DFT results

formula  symmetry  method  result
trigonal Hf<sub>2</sub>ON<sub>2</sub>  #164  PBE  net magnetization 0.00 μB/atom
ThI₂Cl₂  No. 98  PBE  ΔE<sub>f</sub> -1.72 eV atom⁻¹
NaNi2O4  R-3m  r2SCAN+rVV10  ρ<sub>calc</sub> 4.51 g/cc; signed distance to the hull of all other phases (positive above) 10 meV per atom; E<sub>coh</sub> 4.47 eV atom⁻¹
VReBr6  P-31m  r2SCAN+U+rVV10  highest magnetic moment on any atom 2.35 μ_B; J<sub>s</sub> 0.00 T; FM stabilisation energy against the most favourable competing order -158 meV per magnetic atom
tetragonal thallium indium diselenide  #140  r2SCAN with spin-orbit coupling  VBM spin splitting (r2SCAN) 0.000 meV; α<sub>R</sub> (VBM, r2SCAN) 0.00 eV Å; spin splitting at the bottom of the conduction band with the r2SCAN meta-GGA 0.000 meV; α<sub>R</sub> (CBM, r2SCAN) 0.00 eV Å; valley splitting at the valence band maximum (r2SCAN) 0.000 meV
Ca3AsBr3  Pm-3m  r2SCAN  mean atomic volume 29.7 Å³/atom
BeGa2SiP4  I-42m  r2SCAN+rVV10  ρ<sub>calc</sub> 3.41 g/cc; signed distance to the hull of all other phases (positive above) 15 meV per atom; E<sub>coh</sub> 4.09 eV atom⁻¹
orthorhombic CsFe<sub>2</sub>F<sub>7</sub>  #26  r2SCAN+U  ΔE<sub>f</sub> -2.76 eV atom⁻¹
monoclinic (H<sub>3</sub>O)<sub>2</sub>Ca(SO<sub>4</sub>)<sub>2</sub>  #5  r2SCAN+rVV10  mean atomic volume 11.4 Å³/atom
monoclinic RbSbSiS<sub>4</sub>  #4  PBE  mean atomic volume 29.0 Å³/atom
La2CdTe4  Fd-3m  HSE06  computed direct band gap 0.71 eV
RbSn  P42/nmc  r2SCAN  computed band-gap energy 1.08 eV